DFT results

[rev-vdW-DF2] Q³ α-cristobalite SiO2(101) surface (4.9 SiOH nm⁻²), band of the bend of OH bonded to Si (mixed with the Si-O stretch of OH bonded to Si; motion of the slab's own bonds; the lower in wavenumber of 2 such; 4 modes per cell) at the reacting site before the step O-MoOCl3* + H2O → O-MoOCl2(OH)* + HCl (earlier: MoOCl4 binds at O-H and loses Cl as HCl), computational cell 1.6 nm² in area (remark: not checked against measurements): per-cell infrared absorption intensity for light polarized normal to the surface = 120 km/mol